Computed values

Crystal, Symmetry, Functional, ΔH_f [eV atom⁻¹]
Sb₂Br₉, "P-3m1, no. 164", r2SCAN+rVV10, -0.36
Y₂Be₂GeO₇, "P-42₁m, no. 113", r2SCAN meta-GGA, -3.13
ZnAlSbTe, "Pmc2₁, no. 26", r2SCAN meta-GGA, -0.41
GaAlN2, Pna21, r2SCAN meta-GGA, -1.14
Rb₂Ba(CO₃)₂, "R-3m, no. 166", r2SCAN+rVV10, -2.16
Ba₃Ni₂O₆, "I4/mmm, no. 139", r2SCAN meta-GGA, -2.05
Fe₂MnAl, "I4/mmm, no. 139", r2SCAN meta-GGA, -0.10
Ir₅Ge₇, "I4mm, no. 107", r2SCAN meta-GGA, -0.27